amorphous InGaZnO4, Ga atom (bonded to 4 O; 3.91 Å from the defect) at an O vacancy (charge +2; the missing O was bonded to 3 In and 1 Ga; nearest metals In at 2.1 Å, Ga at 2.3 Å, In at 2.5 Å, In at 3.0 Å and Ga at 3.3 Å)
functional: LAK on r2SCAN geometries
remark: such values missed their lab check; a learned potential made the glass; includes a lasting rearrangement of the glass
⁷¹Ga C_Q: 19.3 MHz